Calculated properties

1. Ba₄PbZn₂Ge₃O₁₄ in P2₁: r2SCAN meta-GGA net magnetic moment 0.0 μB per atom